Calculated properties

Task: estimate the a study of an altermagnet's splitting in HSE06 (with r2SCAN+rVV10's k-mesh correction) result for orthorhombic CsMgMn3As3 (Pma2, No. 28).
Answer: mean altermagnetic splitting in HSE06 0.050 eV

Q: What does r2SCAN+U give for cubic CdFeSc4O8 (F-43m, No. 216)?
A: The density is 4.49 g/cm³ and the energy above competing phases is 32 meV/atom.

Q: What does r2SCAN+U give for rhombohedral Sr9FeO10 (R-3m, No. 166) (remark: the magnetic order is undecided)?
A: The net magnetic moment is 0.2 μB/atom.

Task: estimate the r2SCAN+rVV10 result for PtGeSe (Pca21).
Answer: shear modulus 79 GPa and Young's modulus 200 GPa

Q: What does r2SCAN+U give for tetragonal GeVO4 (I4_1md, No. 109)?
A: The density is 5.43 g/cm³ and the energy above competing phases is -9 meV/atom.

Q: What does r2SCAN+rVV10 give for BaSr2B2N4 (I4/mmm)?
A: The density is 4.31 g/cm³, the energy above competing phases is 76 meV/atom and the cohesive energy is 5.44 eV/atom.

Q: What does r2SCAN+U give for MnPdAc2O6 (R-3)?
A: The density is 9.04 g/cm³.

Task: estimate the r²SCAN result for LiNi2H3 (Immm).
Answer: net magnetic moment 0.0 μB/atom

Task: estimate the PBE result for orthorhombic LiRh3 (Imm2, No. 44).
Answer: net magnetic moment 0.0 μB/atom

Q: What does mBJ give for cubic ZrRhAs (F-43m, No. 216)?
A: The theoretical excess of the least direct gap over the band gap in mBJ is 0.38 eV.

Task: estimate the r2SCAN+rVV10 result for trigonal Bi2RhTe3Cl3 (P31m, No. 157).
Answer: volume 31 Å³/atom

Task: estimate the rev-vdW-DF2 result for monoclinic AgAuBr4 (P2_1/c, No. 14).
Answer: density 6.23 g/cm³ and energy above competing phases 50 meV/atom

Q: What does r2SCAN+rVV10 give for rhombohedral silver bismuth selenide (R-3m, No. 166)?
A: The density is 8.03 g/cm³ and the cohesive energy is 3.10 eV/atom.
Experiment gives AgBiSe2 (room-temperature phase, hexagonal, P-3m1) a density of 7.94 g/cm³ (298 K, X-ray).

Q: What does PBE give for orthorhombic chromium(II,III) fluoride (Fmmm, No. 69)?
A: The net magnetic moment is 0.0 μB/atom.

Q: What does r²SCAN give for orthorhombic KMoSe2 (Cmmm, No. 65) (spin-unpolarized)?
A: The volume is 27 Å³/atom.

Task: estimate the r²SCAN result for K2SrSnI6 (C2).
Answer: formation energy -1.4 eV/atom